Computed values

A Co_Ni center in trigonal IrNi2Sb6 (P-31m) (site fraction 1/6) was studied in optB88-vdW, where its density of states within about 0.4 eV of the Fermi level equals 0.406 states/eV per atom. Co substituting for Ge in Sc3GeS2 (P-3m1) (1 in 4) was studied in DFT (LDA), where its density of states within about 0.4 eV of the Fermi level equals 0.520 states/eV per atom. Within r2SCAN+rVV10, a Zn_Pt center in orthorhombic Mn3PtNi4 (Cmmm) (site fraction 1/4) is found to have a density of states within about 0.4 eV of the Fermi level of 0.581 states/eV per atom, a spin polarisation near the Fermi level of -27.70 %, a net spin moment of the cell of 55.86 μB and a largest spin moment on one atom of 3.793 μB. An Ag_Au center in tetragonal Sr2CoAuN (P4/mmm) (site fraction 1/6) was studied in DFT (LDA), where its density of states within about 0.4 eV of the Fermi level equals 0.460 states/eV per atom. Within SCAN+rVV10, rhombohedral HfNbVMoO6 (R3) (remark: doubtful) is found to have a density of states within about 0.4 eV of the Fermi level of 0.639 states/eV per atom and a spin polarisation near the Fermi level of 21.45 %. MnFe3Co4Ni8 (Pmm2) was studied in HSE12 (remark: doubtful: the cell isn't fully relaxed), where its density of states within about 0.4 eV of the Fermi level equals 0.242 states/eV per atom, its spin polarisation near the Fermi level equals -24.89 % and its largest spin moment on one atom equals 4.035 μB. Within vdW-DF-cx, B20 PtAl (remark: doubtful) is found to have a density of states within about 0.4 eV of the Fermi level of 0.198 states/eV per atom. Within DFT-HSE06, a Ga_Ca center (6-fold site) in hexagonal Ca5Ir3O12 (P-62m) (site fraction 1/10) is found to have a density of states within about 0.4 eV of the Fermi level of 0.275 states/eV per atom. monoclinic GeSi4C2 (Cm) was studied in DFT-HSE06, where its density of states within about 0.4 eV of the Fermi level equals 0.134 states/eV per atom. Within DFT-r2SCAN, an As_Bi center in rhombohedral Sc2BiS (R-3m) (site fraction 1/7) is found to have a density of states within about 0.4 eV of the Fermi level of 0.459 states/eV per atom. Within MS1, Au5SiSb (P4/mmm) (remark: doubtful) is found to have a density of states within about 0.4 eV of the Fermi level of 0.269 states/eV per atom. A Zn_In center in tetragonal LaIn2Sn (P4/mmm) (site fraction 1/16) was studied in DFT-HSE06, where its density of states within about 0.4 eV of the Fermi level equals 0.421 states/eV per atom.